Compound	Case	Theory	E_mix (reference: Ta₂Nb₂TeSe₇ and Ta₂V₂TeSe₇ sheets of the same type) [meV atom⁻¹]
VNbTa₂TeSe₇	2D sheet	SevenNet-0 (machine-learned potential)	-5.717